Relaxed structures from a DFT study of an extra O atom in amorphous Ru50Ta50

They can include metastable forms, forms that only their symmetry keeps from distorting, and reference structures, such as a clean host or a free molecule. Many lattices were held, and may come from another functional. Learned potentials proposed many of the starting structures, and made any amorphous part.

A cell of the glass with one added O atom (1 O, 50 Ru and 50 Ta atoms), relaxed in r2SCAN:
101
Lattice="11.7462 -0.0309 0.1008 -0.0328 11.5284 0.1656 0.1004 0.1648 11.9206" pbc="T T T"
Ta 6.061 8.778 0.212
Ta 9.889 0.354 0.292
Ru 8.414 7.534 0.347
Ta 3.671 4.229 0.478
Ru 10.591 9.111 0.469
Ta 6.325 5.846 0.617
Ta 10.671 6.257 0.711
Ru 8.509 3.418 0.775
Ru 1.778 2.574 0.925
Ru 11.358 3.813 0.938
O 6.435 10.687 0.919
Ru 4.425 1.497 1.149
Ta 3.416 7.751 1.209
Ta 7.157 1.033 1.475
Ru 8.311 10.048 1.759
Ru 6.013 3.519 2.004
Ru 0.617 7.602 1.984
Ru 11.522 1.008 2.26
Ta 4.835 10.53 2.268
Ta 1.531 5.249 2.489
Ta 2.49 0.73 2.646
Ru 6.613 7.724 2.561
Ta 11.732 10.025 2.578
Ru 2.496 9.657 2.673
Ta 9.886 2.909 2.825
Ta 8.024 5.098 2.766
Ta 9.443 7.982 2.838
Ru 3.398 3.361 2.987
Ta 4.672 5.681 3.111
Ru 10.63 5.492 3.331
Ta 9.402 11.487 3.563
Ta 5.157 1.609 3.81
Ru 0.508 3.078 3.752
Ru 2.719 7.194 3.833
Ru 7.819 2.134 3.913
Ru 6.629 11.127 4.106
Ta 0.129 7.605 4.495
Ta 4.925 8.518 4.484
Ta 0.644 0.229 4.747
Ru 5.872 4.031 4.67
Ta 7.07 6.413 4.898
Ta 7.941 9.158 4.86
Ru 3.848 10.97 4.859
Ru 2.739 1.952 5.078
Ru 2.204 4.719 5.057
Ru 10.569 9.756 5.218
Ru 1.833 9.358 5.257
Ru 8.677 4.363 5.453
Ru 9.438 7.146 5.624
Ta 10.05 2.188 5.741
Ta 11.349 4.878 5.724
Ru 4.536 6.362 5.772
Ru 8.667 0.066 6.01
Ta 7.085 2.263 6.378
Ru 4.758 1.301 6.528
Ta 2.087 6.801 6.541
Ta 6.078 10.639 6.557
Ta 0.955 2.504 6.702
Ta 3.976 3.98 6.704
Ta 6.581 7.87 7.093
Ru 2.187 11.443 7.122
Ru 6.478 4.854 7.154
Ta 0.341 9.194 7.318
Ru 11.157 11.573 7.275
Ta 3.552 9.131 7.357
Ru 11.364 6.692 7.729
Ta 9.048 9.363 7.781
Ta 8.817 6.033 7.863
Ru 1.55 4.753 8.026
Ru 2.987 2.193 8.247
Ta 10.668 3.799 8.319
Ru 7.14 0.529 8.394
Ta 4.451 6.46 8.439
Ru 8.235 3.321 8.643
Ta 9.63 0.944 8.778
Ta 5.537 2.552 8.846
Ru 4.296 11.355 8.872
Ru 6.311 9.545 9.029
Ru 0.626 1.275 9.218
Ta 1.749 7.384 9.455
Ta 1.878 10.58 9.481
Ru 3.669 4.407 9.75
Ru 6.42 5.188 9.711
Ta 7.381 7.509 9.947
Ru 10.974 10.384 9.946
Ta 10.369 7.852 10.011
Ru 11.435 5.567 10.205
Ta 4.146 8.929 10.223
Ta 1.215 3.513 10.397
Ru 10.366 2.815 10.672
Ta 8.846 5.072 10.731
Ta 8.534 10.215 10.656
Ta 5.837 0.146 10.839
Ru 7.983 1.592 10.822
Ta 3.403 1.682 10.77
Ru 4.435 6.638 11.091
Ta 6.096 3.165 11.385
Ru 1.357 8.783 11.474
Ta 0.984 0.216 11.756
Ru 1.826 5.935 11.843
Ru 3.336 10.725 11.944

A cell of the glass with one added O atom (1 O, 50 Ru and 50 Ta atoms), relaxed in r2SCAN:
101
Lattice="11.7586 0.2087 -0.0592 0.2053 11.7459 -0.09 -0.057 -0.0901 11.7183" pbc="T T T"
Ta 8.934 11.39 -0.094
Ta 3.078 8.249 0.01
Ru 1.764 1.89 0.089
O 7.654 7.991 0.051
Ta 2.617 4.71 0.26
Ru 4.229 0.461 0.556
Ru 10.745 3.669 0.62
Ru 11.268 0.659 0.9
Ta 6.356 2.06 0.97
Ta 11.071 9.634 1.198
Ru 10.167 6.496 1.309
Ta 6.685 6.67 1.324
Ru 4.118 9.963 1.589
Ru 5.082 4.561 1.722
Ta 0.899 6.452 1.725
Ru 6.775 11.084 1.651
Ta 8.188 4.43 1.851
Ta 8.472 8.853 1.915
Ta 3.586 2.478 2.035
Ru 2.114 0.184 2.253
Ta 0.664 2.67 2.33
Ta 9.667 2.046 2.423
Ru 1.62 8.995 2.425
Ta 3.814 6.975 2.543
Ru 9.461 11.117 2.619
Ru 2.366 4.559 2.981
Ru 7.393 1.391 3.215
Ta 5.829 8.971 3.196
Ta 0.217 11.325 3.354
Ta 10.728 5.009 3.526
Ru 11.16 7.97 3.474
Ta 4.853 0.394 3.634
Ru 8.729 6.708 3.636
Ta 5.86 3.255 3.761
Ta 6.258 6.12 4.13
Ta 3.092 10.094 4.177
Ru 7.487 10.781 4.252
Ta 1.97 1.583 4.44
Ru 8.488 3.792 4.451
Ta 1.569 6.621 4.534
Ru 11.008 2.057 4.662
Ru 4.063 5.376 4.755
Ta 9.246 8.876 4.984
Ru 10.291 11.191 5.268
Ru 3.825 2.818 5.395
Ru 1.071 4.072 5.38
Ru 6.856 8.24 5.527
Ta 0.691 9.155 5.495
Ta 8.508 1.371 5.604
Ru 5.302 10.341 5.596
Ta 4.109 7.859 5.724
Ru 1.04 11.652 5.961
Ta 8.294 5.743 6.11
Ta 10.887 6.833 6.178
Ru 5.999 1.206 6.267
Ta 10.476 3.844 6.446
Ta 3.389 0.433 6.543
Ta 5.892 3.873 6.662
Ru 7.899 10.581 6.81
Ta 2.892 5.062 7.062
Ru 5.681 6.336 7.145
Ru 1.661 7.427 7.109
Ru 10.672 1.29 7.346
Ru 3.262 9.854 7.381
Ta 1.219 2.355 7.483
Ru 8.277 2.929 7.569
Ta 10.551 9.969 7.645
Ta 8.47 8.006 7.745
Ru 0.454 5.086 7.986
Ru 5.978 8.936 8.043
Ru 4.056 2.51 8.066
Ta 5.735 11.382 8.248
Ru 1.16 11.375 8.441
Ta 8.62 0.507 8.725
Ta 9.689 5.72 8.658
Ru 7.272 4.965 8.818
Ta 3.981 7.628 8.781
Ru 11.284 7.66 8.86
Ta 1.513 9.038 9.241
Ta 6.289 2.346 9.33
Ru 10.554 3.383 9.29
Ta 4.584 4.811 9.383
Ru 8.127 9.931 9.547
Ru 1.917 3.447 9.622
Ta 2.921 0.804 9.712
Ru 2.133 6.286 9.696
Ta 6.736 7.049 9.914
Ta 11.445 1.231 10.127
Ru 4.049 10.123 10.095
Ru 11.036 10.313 10.262
Ru 6.301 0.249 10.686
Ta 11.713 5.449 10.709
Ta 9.491 8.135 10.8
Ta 8.749 2.493 10.979
Ru 4.185 2.87 11.042
Ru 8.939 5.161 11.053
Ru 6.566 4.234 11.271
Ru 4.596 6.356 11.394
Ru 0.498 7.79 11.397
Ta 6.106 9.424 11.461
Ta 1.768 10.738 11.619
